Al in place of one Rh atom 5.2 Å below the Rh(110) surface by rev-vdW-DF2 (remark: this method missed its lab check on pure metals; run without spin, though it may be magnetic) => reaction energy ΔE for host + Al(s) → Al-substituted host + Rh(s) -1.87 eV
W on Al's site in a stack of amorphous Al2O3 between W(110) electrodes with 6.2 more O per nm², 2.4 Å from the electrode's outer plane at interface 1, at a site bonded to 4 O, 8.8×10¹³ per cm² by LAK (remark: one site in one model; includes another atom's leaving its site; another form of the defect shifts it differently; only its sign was checked against measurements) => change in n-type Schottky barrier height, ΔSBH_n (positive with rising EWF) 0.84 eV
the reaction RuOF* → RuF* + O* on Ru(0001) precovered with 3.9 O per nm², 1.02 nm² cell by rev-vdW-DF2 (remark: this method puts whole depositions too far uphill) => energy of reaction with all species adsorbed separately -0.23 eV
gaseous HfCp(OMe), name: (cyclopentadienyl)(methoxo)hafnium by binary-encounter-Bethe (BEB) theory on Hartree-Fock orbitals with an ωB97M-V threshold (remark: not checked against measurements; Hartree-Fock's electronic state may differ from DFT's; spin-contaminated) => total electron impact ionisation cross-section at 50 eV 19.8 Å², total electron impact ionisation cross-section at 70 eV 20.6 Å², total electron impact ionisation cross-section at 100 eV 19.8 Å², total electron impact ionisation cross-section at 200 eV 15.6 Å², total electron impact ionisation cross-section at 500 eV 9.14 Å², total electron impact ionisation cross-section at 1000 eV 5.54 Å²
isolated Tc⁰–Ba⁰ atom pair, lowest electronic state found by scalar-relativistic r2SCAN => relative energy E_rel of the second-lowest vs. the lowest electronic configuration found at 0.4 Å 0.99 eV, relative energy E_rel of the second-lowest vs. the lowest electronic configuration found at 0.7 Å 0.19 eV, relative energy E_rel of the second-lowest vs. the lowest electronic configuration found at 0.8 Å 0.13 eV, relative energy E_rel of the second-lowest vs. the lowest electronic configuration found at 1.2 Å 0.89 eV, relative energy E_rel of the second-lowest vs. the lowest electronic configuration found at 1.3 Å 0.30 eV, relative energy E_rel of the second-lowest vs. the lowest electronic configuration found at 1.4 Å 0.37 eV
low-density a-InGaZnO4 model with ρ = 4.75 g·cm⁻³, O atom (bonded to 2 In and 1 Ga; 3.41 Å from the defect) at an O vacancy (charge +2; the missing O was bonded to 2 In and 1 Ga; nearest metals Ga at 2.0 Å, In at 2.4 Å, Zn at 2.8 Å, Ga at 2.8 Å and In at 2.8 Å) by HSE06 on r2SCAN geometries (remark: such values missed their lab check; a learned potential made the glass; includes a lasting rearrangement of the glass; the sign means little, as η is near 1) => nuclear quadrupole coupling constant C_Q of ¹⁷O -4.52 MHz
one Ir atom on suspended single-layer 1H-MoS2 with a pair of neighbouring V_S in the upper face by RPBE on r2SCAN+rVV10 geometries (remark: not checked against measurements; the highest hop lies on one face, not in the crossing) => out-of-plane diffusion barrier across the sheet from the top side, from the landing site 3.24 eV, activation energy for passing through the sheet from below, starting from the landing site 1.31 eV
gas-phase reaction Ti(NMe2)3(NEt2) → Ti(NMe2)2(NEt2) + NMe2 by a collision-limit estimate on PBE0-D3(BJ) (remark: not checked against measurements) => log10 of the upper limit to the high-pressure-limit rate constant (s⁻¹) at 200 °C -15.2, log10 of the upper limit to the high-pressure-limit rate constant (s⁻¹) at 300 °C -9.1, log10 of the upper limit to the high-pressure-limit rate constant (s⁻¹) at 400 °C -4.8
Ti/Si(100)-p(2×2) (single adatom, clean surface with buckled dimers) by PBEsol (remark: the same calculation in r2SCAN+rVV10 missed its lab check on barriers; assumes that the spin changes freely along the path) => lowest hopping diffusion barrier 1.808 eV
slab model of the tetragonal HfO2 (112) surface (P42/nmc, free-standing, 8 cation layers), indexed on a 3.6 × 3.6 × 5.2 Å cell, with 3 HCl taken up on each face per 36 Å² cell by r2SCAN on r2SCAN+rVV10 geometries (remark: not checked against measurements; it may have no barrier to the lower form; sensitive to the arrangement of H; only metastable) => magnitude of the vacuum potential step across the slab 0.00 eV
amorphous phase of In-Ga-Zn-O with 10:1:1 cation stoichiometry, O atom (neighbours In at 2.13 Å (which has 5 O), In at 2.16 Å (5 O), In at 2.28 Å (6 O), In at 2.42 Å (5 O); 2.72 Å from the defect) at an O vacancy (charge 0; the missing O was bonded to 4 In; nearest metals In at 1.9 Å, In at 2.1 Å, In at 2.3 Å, In at 2.3 Å and In at 3.4 Å) by r2SCAN with a full core hole (remark: such values missed their lab check; a learned potential made the glass) => defect-induced shift of the same atom's O K-edge onset -0.35 eV, O K-edge absorption centroid shift relative to the same atom without the defect 0.10 eV
gas-phase reaction RuHCl2 → RuCl + HCl by ωB97M-V//PBE0-D3(BJ) (remark: not checked against measurements; unsure, as CCSD(T) disagrees; spin-orbit coupling is treated only roughly) => reaction enthalpy at 298 K 179.7 kJ/mol, reaction free energy at 298 K and 1 bar 144 kJ/mol, reaction free energy at 500 K and 1 bar 119 kJ/mol, reaction free energy at 700 K and 1 bar 94 kJ/mol